Computed values

We ran r2SCAN on PbSnSeTe in SnS-type monolayer form, Sn and Se up, Pb and Te down (relaxed from a polar start) (remark: not checked against measurements) and found that its lattice constant along the armchair axis is 4.737 Å, its lattice constant along the zigzag axis is 4.405 Å, its thickness between its outer atomic planes is 2.90 Å, its polar displacement of the metals along the armchair axis is 0.358 Å, its in-plane 2D polarization is 252 pC/m and its electrostatic potential step (vacuum above minus below) is -0.412 V.